DFT results

At the r2SCAN with spin-orbit coupling level, PbGe3Se4 (#6) shows an overall weight of one spin axis in the CB-edge spin texture with the r2SCAN meta-GGA of 61 % and a valley splitting at the valence band maximum (r2SCAN) of 0.000 meV.